compound  system  functional  result
gas-phase protolysis SiH(N(CH3)2)3 + PH3 → CH3N(CH3)Si(N(CH3)2)(PH2)N(CH3)CH3 + H2  -  ωB97X-D3(BJ)  d(Si-H) for the reacting bond of reactant 1 1.49 angstrom; Mayer bond order of the first reactant's reacting silicon–hydrogen bond 0.97; Hirshfeld stockholder charge of the first reactant's silicon atom 0.41 e; H–P interatomic distance for the bond undergoing reaction in the second reactant 1.42 angstrom; Mayer's bond order for the reacting hydrogen-phosphorus bond in the second-listed reactant 0.98
the second intermediate in the aqueous cleavage of the Si-H bond of Si(SiH3)2F-H (a cluster model of silicon) by NH2O⁻  3 further explicit waters, etchant at 1 mol/L, associative path; at this point: adduct  B3LYP-D4/C-PCM  d(Si–H) for the bond to the leaving group 1.532 angstrom
first intermediate in the aqueous cleavage of the Si-H bond of Si(SiH3)2(OH)-H (a cluster model of silicon) by water (helped by H3PO4)  3 further explicit waters, etchant at 1 mol/L, associative path; at this point: adduct  B3LYP-D4/C-PCM  d(Si–H) for the bond to the leaving group 1.539 angstrom
abstraction reaction SiH(CH3)3 + Cl → Si(CH3)3 + HCl in the gas phase  -  ωB97X-D3(BJ)  d(Si-H) for the reacting bond of reactant 1 1.49 angstrom; Mayer bond order of the first reactant's reacting silicon–hydrogen bond 0.94; Hirshfeld stockholder charge of the first reactant's silicon atom 0.36 e
the gas-phase ligand exchange SiH(CH3)2(N(CH3)2) + SiH4 → SiH2(CH3)(N(CH3)2) + SiH3CH3  -  ωB97X-D3(BJ)  distance between the newly bonded Si and H atoms in the first product 1.49 angstrom; Mayer bond order (MBO) of the newly formed Si–H bond in the first product 0.95; partial atomic charge (Hirshfeld) on Si in product 1 0.36 e; distance between the newly bonded Si and C atoms in the second product 1.87 angstrom; Mayer bond index for the Si-C bond formed in the second product 1.10; q_Hirshfeld(Si) in product 2 0.31 e
the first intermediate in the aqueous cleavage of the Si-H bond of Si(CH3)3-H (a cluster model of hydrogen-rich SiC or SiCO) by F⁻  3 further explicit waters, etchant at 1 mol/L, associative path; at this point: adduct  B3LYP-D4/C-PCM  d(Si–H) for the bond to the leaving group 1.603 angstrom; new-bond length d(Si–F) 1.993 angstrom; angle between the newly formed bond and the leaving-group bond 174 degrees
transition state for the gas-phase ligand-exchange reaction SiHCl2CH2CH3 + Zn(C2H5)2 → SiCl2(CH2CH3)2 + ZnH(C2H5)  on the singlet surface  ωB97X-D3(BJ)  length of the breaking Si–H bond 1.61 angstrom; MBO(Si–H) for the breaking bond 0.52; length of the breaking Zn–C bond 2.16 angstrom; MBO(Zn–C) for the breaking bond 0.41; Si-C distance (forming bond) 2.19 angstrom; BO_Mayer(Si–C) of the forming bond 0.64
intermediate in the aqueous cleavage of the Si-H bond of Si(SiH3)2F-H (a cluster model of silicon) by OH⁻ with N(CH3)4⁺  3 further explicit waters, etchant at 1 mol/L, its parts already together, associative path; at this point: adduct  B3LYP-D4/C-PCM  d(Si–H) for the bond to the leaving group 1.480 angstrom; new-bond length d(Si–O) 1.717 angstrom; angle between the newly formed bond and the leaving-group bond 98 degrees